Simulation summary

According to mBEEF, Ta₃C [Cmcm, #63] (remark: doubtful: it includes the strain energy of another functional's geometry) has a ΔE_f of -0.07 eV/atom. At the HSE level, SrAuO₂ [C2/m, #12] shows a calculated smallest valence-to-conduction band gap at the same k-point of 3.096 eV. According to PET-OMat-S (machine-learned potential), Y₂Mn₃CoSn₄ [P4̄m2, #115] (remark: without LO-TO splitting) has a highest Γ-point phonon frequency of 237 cm⁻¹. According to LDA, HgAg₅Zn₂ [I4/mmm, #139] (remark: doubtful: the k-mesh, or the interpolation on it, may be too coarse) has an average DOS within approximately ±0.2 eV of the Fermi level of 0.288 states/eV per atom. According to MACE-MPA-0 (machine-learned potential), SrCu₂NiF₈ [P2/m, #10] (remark: not the ground state; doubtful) has an atomic volume of 13.6 A^3/atom. According to HSE, Ca₄AsSe₂Cl [I4/mmm, #139] has an atomic volume of 26.2 A^3/atom. According to HSE, NiAl₄ [I4/m, #87] has a ΔE_f of -0.17 eV/atom. According to GGA-PBEsol, PtZn₂Ga [P6₃/mmc, #194] has an atomic volume of 15.5 A^3/atom. According to r²SCAN, Sr₂HfS₄ [Pbam, #55] has an average electron effective mass of 0.59 m0. At the r²SCAN level, Au₂CuSn₄ [R3̄m, #166] shows a crystal density of 9.743 g/cm^3, an average distance from each atom to its closest neighbor of 2.713 Å, a cell length a of 4.468 Å, a length of lattice vector c of 27.57 Å and an average of the 8 shortest interatomic distances from the Cu site of 2.761 Å. At the HSE level, zinc orthovanadate (Zn₃V₂O₈) [R3̄m, #166] (ε_biax = +2% in the (0001) plane) shows a cell length a of 6.137 Å, a length of lattice vector c of 13.65 Å, a crystal density of 4.766 g/cm^3, an average distance from each atom to its closest neighbor of 1.787 Å, a smallest first-neighbour distance of zinc of 2.037 Å and a longest Zn bond length in the first coordination shell of 2.198 Å. As measured, unstrained Zn3V2O8 (Cmce) has a density of 5000 kg/m³, or 5 g/cm³. At the GGA-PBEsol level, ScNi₂TaO₆ [R3, #146] shows a G_H of 71.60 GPa, a VRH Young's modulus of 191.0 GPa, a C11 of 280.4 GPa, a C12 of 142.4 GPa and a C13 of 150.0 GPa. At the EAM (force field) level, TaPd2Au [I4/mmm] (remark: doubtful: it relaxed to a cell whose proportions differ from the given one's by over 8%; without LO-TO splitting) shows a highest Γ-point phonon frequency of 173 cm⁻¹. According to MVS, Zr12In2BiSb [Fm-3] has an average DOS within approximately ±0.4 eV of the Fermi level of 1.099 states/eV per atom. According to PET-MAD-S 1.6 (machine-learned potential), Au2CuSnTe4 [I-42m] has a ΔE_f of -0.11 eV/atom. At the r²SCAN+D3(BJ) level, chlorine (Cl) [I4̄3m, #217] shows a calculated band gap of 1.89 eV.